Calculated properties

At the HISS level, an O vacancy with added NH near the interface of Al2O3 on As-terminated In0.5Ga0.5As(001) (1.0 Å inside the amorphous Al₂O₃ layer from interface 1, the top As-terminated (001) In₀.₅Ga₀.₅As face) (remark: one site in one model; shallow levels aren't counted) shows a stable charge state for EF from EV to EC in In₀.₅Ga₀.₅As of 0.00 e.

At the HSE level, a near-interface V_As in a pseudomorphic In₀.₅Ga₀.₅As/InP(001) heterostructure (6.6 Å into In₀.₅Ga₀.₅As from interface 1, local environment 2 Ga + 2 In) (remark: one site in one model; shallow levels aren't counted) shows a stable charge state for EF from EV to EC in In₀.₅Ga₀.₅As of 1 e.

At the r²SCAN level, a near-interface V_As in a pseudomorphic In₀.₅Al₀.₅As/In₀.₅Ga₀.₅As(001) heterostructure (9.5 Å into In₀.₅Ga₀.₅As from interface 2, local environment 2 Ga + 2 In) (remark: one site in one model; shallow levels aren't counted) shows a stable charge state for EF from EV to EC in In₀.₅Ga₀.₅As of 1 e.